Simulation summary

Task: estimate the PBEsol ΔSCF on r²SCAN+rVV10 geometries result for a surface Mg atom (bonded to 5 O; 2.2 Å below the adsorbate-free surface's top heavy atom) beside intact adsorbed SiH2Cl2 on bare, unpassivated (100) MgO (0.71 nm⁻² coverage) (remark: its lab check passed, but had no case like this; a bond of the surface opens).
Answer: binding energy offset of the magnesium 2p3/2 photoemission peak from the substrate's own peak 0.47 eV